First-principles data

According to r2SCAN, monoclinic Sr2Y2Au2SeS5 (Pm) (remark: doubtful) has a direction-averaged hole mass m_h (harmonic mean) of 0.754 mₑ.

At the HSE06 level, tetragonal Cs2CdF4 (I4/mmm) (remark: doubtful) shows a direction-averaged hole mass m_h (harmonic mean) of 1.566 mₑ.

According to PBEsol, Tl5Br4I (I4/mmm) has a direction-averaged hole mass m_h (harmonic mean) of 0.325 mₑ.

At the LDA level, a sheet of orthorhombic MoSSe (Pnnm) (N = 3 layers) shows a direction-averaged hole mass m_h (harmonic mean) of 1.070 mₑ.

At the r2SCAN level, orthorhombic SrCaZnP2 (Cmc2_1) shows a direction-averaged hole mass m_h (harmonic mean) of 0.379 mₑ.

According to PBEsol, rhombohedral Mg2Zn3S2Te3 (R3m) has a direction-averaged hole mass m_h (harmonic mean) of 0.277 mₑ.

According to GAM, H3CdSI3 (P1) (remark: doubtful) has a direction-averaged hole mass m_h (harmonic mean) of 1.000 mₑ.

At the r2SCAN level, orthorhombic IrPTe (Pmn2_1) shows a direction-averaged hole mass m_h (harmonic mean) of 0.270 mₑ.

According to r2SCAN, Rb4Au2O (C2/m) has a direction-averaged hole mass m_h (harmonic mean) of 7.968 mₑ.

At the PBEsol level, rhombohedral Na4BaAs2 (R-3m) shows a direction-averaged hole mass m_h (harmonic mean) of 0.615 mₑ, a G_VRH of 17.62 GPa, a VRH-averaged elastic modulus E of 43.70 GPa, a second-order elastic constant C11 of 59.65 GPa and a second-order elastic constant C12 of 19.48 GPa.

According to SOGGA11, monoclinic BaSr3Cu2As2O2 (Pm) has a direction-averaged hole mass m_h (harmonic mean) of 0.315 mₑ and a ΔE_mix vs. P21/m Ba2CuAsO and P21/m Sr2CuAsO of 9.559 meV/atom.

At the r2SCAN level, monoclinic Tl2TeCl2Br4 (C2/m) shows a direction-averaged hole mass m_h (harmonic mean) of 2.593 mₑ.

At the PBEsol level, Tl2SeSO4F2 (Pm) shows a direction-averaged hole mass m_h (harmonic mean) of 1.921 mₑ and a ΔE_mix vs. P21/m TlSeO2F and P21/m TlSO2F of 0.813 meV/atom.

At the PBEsol level, monoclinic Be2HgZnTe2Se2 (Cm) (remark: doubtful: the gap is so narrow that the bands may be inverted) shows a direction-averaged hole mass m_h (harmonic mean) of 0.217 mₑ.

At the HSE06 level, orthorhombic Ba3CaSe4 (Cmmm) shows a direction-averaged hole mass m_h (harmonic mean) of 0.465 mₑ.

At the GLLB-SC level, a sheet of HgHI (P1) (1 layer) (remark: doubtful) shows a direction-averaged hole mass m_h (harmonic mean) of 3.418 mₑ.

At the LDA level, MgSc2SnO6 (P-3m1) (remark: doubtful) shows a direction-averaged hole mass m_h (harmonic mean) of 1.803 mₑ.

According to EV93, monoclinic LaGaTeS (Pm) has a direction-averaged hole mass m_h (harmonic mean) of 0.472 mₑ.

At the WC level, monoclinic Cs6P2Se5S (Cm) (remark: doubtful) shows a direction-averaged hole mass m_h (harmonic mean) of 2.189 mₑ.

At the MS0 level, monoclinic CuAlSeS (Cc) shows a direction-averaged hole mass m_h (harmonic mean) of 0.648 mₑ.

According to PBEsol, cubic Li4HfTi3Rh4Pb4 (P-43m) (remark: doubtful) has a direction-averaged hole mass m_h (harmonic mean) of 0.987 mₑ.

According to TASK, tetragonal Zr4O4TeS3 (I4mm) has a direction-averaged hole mass m_h (harmonic mean) of 0.568 mₑ.

At the r2SCAN level, tetragonal Cs2NiCl5 (I4mm) shows a direction-averaged hole mass m_h (harmonic mean) of 1.877 mₑ and a maximum local spin moment of 0.851 Bohr magnetons.

At the rMS-RPBEl level, MgGeN2 (I-42d) shows a direction-averaged hole mass m_h (harmonic mean) of 0.567 mₑ.